When interstitial Pt (Pt_i) in luzonite Ga3AlAs4 (ordered alloy) is calculated with DD-RSH-CAM, the d_min(Pt–As), q = +1 is 2.47 Å and the d_min(Pt–Ga), q = 0 is 2.47 Å.